Computed values

DFT-r2SCAN run on AlSn4 in Ccce, (001) facet, thickness t = 6.6 Å finished: theoretical band gap = 0.00 eV